{"formula": "(100) orthorhombic RuB₂ surface", "case": "film 10.0 angstroms in thickness", "xc": "DFT-LDA", "density of states within about 0.2 eV of the Fermi level [states/eV per atom]": 0.296}
{"formula": "hafnium titanium carbide (HfTi₂C₃)", "sg": "P3̄m1", "case": "Zr_Hf center, 1 out of 4", "xc": "r²SCAN", "lattice constant a [Å]": 3.150, "lattice constant c [Å]": 7.685, "mean distance from the doped site to its 6 nearest neighbours [Å]": 2.288, "change in volume per atom [%]": 0.470}
{"formula": "Cd2SeTe", "sg": "Pmn21", "case": "(100) surface, 8.9 Å film", "xc": "GGA-PBEsol", "calculated smallest direct gap [eV]": 1.571}
{"formula": "intermetallic YTaW₄", "sg": "F4̄3m", "xc": "GGA-PBEsol", "density of states within about 0.4 eV of the Fermi level [states/eV per atom]": 0.470}
{"formula": "nickel silicide (NiSi)", "sg": "Pmmn", "xc": "GGA-PBEsol", "energy of formation [eV per atom]": -0.54, "measured": "NiSi (Pnma): formation enthalpy -85.9 kJ/mol"}
{"formula": "(110) Heusler FeCo₂Ge surface", "case": "film 4.0 angstroms in thickness", "xc": "GGA-PBE", "density of states within about 0.2 eV of the Fermi level [states/eV per atom]": 0.887, "spin polarisation near the Fermi level [%]": -44.60, "largest spin moment on one atom [μB]": 2.969}
{"formula": "SiO2", "sg": "P213", "xc": "PBE+D3(BJ)", "calculated widest gap near the Fermi level [eV]": 5.926, "calculated gap between filled and empty levels [eV]": 5.926, "measured": "SiO2 (hexagonal, P3121): band gap 8.9 eV (direct)"}
{"formula": "Nb1 O8 Ta1 Ti1 V1", "sg": "Pm", "xc": "GGA-PBEsol", "net moment [μB per atom]": 0.19}
{"formula": "Si2CGe", "sg": "P3m1", "case": "(11-20) surface, 3.4 Å film", "xc": "GGA-PBEsol", "ionization potential [eV]": 4.89}
{"formula": "(0001) phenacite-type Ge₃N₄ surface", "case": "film 4.6 angstroms in thickness", "xc": "GGA-PBEsol", "ionization potential [eV]": 6.14}
{"formula": "(001) intermetallic MnCu₅ surface", "sg": "P2/m", "case": "film 19.0 angstroms in thickness", "xc": "GGA-PBE", "work function [eV]": 4.62}
{"formula": "MgNSe3", "sg": "R-3", "xc": "PET-OMat-S (machine-learned potential)", "remark": "doubtful: it includes the strain energy of another functional's geometry", "energy of formation [eV per atom]": 0.03}